{"formula": "underdense amorphous InGaZnO4 of density 4.75 g/cm³", "case": "Zn atom (with a share of the trapped electrons; neighbours O at 1.96 and 1.97 Å; nearest metal Ga at 2.40 Å; 4.02 Å from the defect) at an O vacancy holding one H (charge -1; as H on metal; the missing O was bonded to 1 Ga and 3 Zn; nearest metals Ga at 1.7 Å, Zn at 1.8 Å, Zn at 2.1 Å, Ga at 3.7 Å and In at 3.7 Å)", "xc": "LAK on r2SCAN geometries", "remark": "such values missed their lab check; a learned potential made the glass; it may ionize in a larger cell; metals trap two of the electrons, and in HSE06 such forms are almost never as stable as charge +1", "QCC C_Q for Zn-67 [MHz]": 34.5, "quadrupole asymmetry parameter η": 0.59}
{"formula": "amorphous In-Ga-Zn-O (In:Ga:Zn = 5:1:6)", "case": "Zn atom (with a share of the trapped electrons; neighbours O at 1.96, 1.98 and 2.01 Å; nearest metal Zn at 2.39 Å; 6.14 Å from the defect) at interstitial H (charge -1; as a hydroxyl; nearest metals Zn at 2.3 Å, Zn at 2.4 Å, Zn at 2.8 Å, Zn at 2.8 Å and In at 2.8 Å)", "xc": "LAK on r2SCAN geometries", "remark": "such values missed their lab check; a learned potential made the glass; it may ionize in a larger cell; metals trap two of the electrons, and in HSE06 such forms are almost never as stable as charge +1; includes a lasting rearrangement of the glass", "QCC C_Q for Zn-67 [MHz]": 11.3, "quadrupole asymmetry parameter η": 0.52}